DFT results

| Compound | Space group | Case | Theory | Remark | Result |
|---|---|---|---|---|---|
| CaGe | Cmcm | - | r2SCAN | - | calculated band gap 0.00 eV |
| MgPtSi | Pnma | - | r2SCAN | - | density 8.58 g/cm³; cohesive energy 4.79 eV/atom; states at Fermi level 0.28 per eV per atom |
| ScW2 | Fd-3m | - | r2SCAN | - | net magnetic moment 0.00 μB/atom |
| Au3Pd/Os/Ir(111) at +0.8% strain, 90 °C | - | - | RPBE | - | d-band centre -3.73 eV; lowest exchange energy with the second layer 1.75 eV |
| CsPt2 | Fd-3m | - | PBE | - | volume 22.4 Å³/atom |
| KCu4Ge2 | R-3m | - | r2SCAN | - | net magnetic moment 0.00 μB/atom |
| Cd4SiTe6 | Cc | hydrogen in an interstitial position (H_i) | the study of a defect (r2SCAN+rVV10, against HSE06's band edges) | - | defect's formation energy in mid-gap, under the growth that favours it 1.24 eV; formation energy of interstitial H⁺ at the valence-band top 0.68 eV |
| TlScF6 | R-3 | - | r2SCAN | - | mean electron effective mass 0.98 m_e |
| ErFe2B2 | I4/mmm | - | PBEsol | 4f moments left out | largest atomic moment 0.68 μB; magnetisation 0.00 T; size of the spin polarisation at Fermi level 0.0 %; lead of parallel spins over the best other order -5 meV per magnetic atom |
| GaAs containing 2.2×10¹³ Ge atoms/cm³ and strained by +0.5% | - | - | effective-mass theory with HSE06 parameters and dopant level, in ionisation statistics | - | freeze-out temperature 37.6 K |
| BaAlSi(10-11) slab | P-6m2 | - | PBE | - | surface energy 0.61 J/m2 |
| LiYCu2P2(0001) slab | P-3m1 | - | r2SCAN | - | work function 2.83 eV |
| magnesium-doped CuScO2 with a dopant concentration of 10^17.5 cm⁻³, annealed at 450 °C after growth at 450 °C, an anion share of 0.4, a copper share of 1 and a hydrogen partial pressure of 10^0 bar | - | - | HSE06 defect energies in mass-action equilibrium | hydrogen from H2 or its compound with the anion, whichever gives it the lower chemical potential | log10 of the holes per cm³ 16.99; log10 of the compensating charge per cm³ 12.45; supersaturation -0.0709 eV |
| Nb10Ni2Sn6O | P-62m | no spin | r2SCAN | - | density 8.73 g/cm³; cohesive energy 5.37 eV/atom; states at Fermi level 0.502 per eV per atom |
| PmMg2 | Fd-3m | hydrogen in an interstitial position (H_i) | r2SCAN | 4f moments left out | binding energy of one added H atom 0.53 eV; volume that one added H atom takes up 3.0 Å³; change of the cell's net moment with one H atom added 0.00 μB |
| Cs2Zr2O5 | C2/m | - | r2SCAN | - | net magnetic moment 0.00 μB/atom |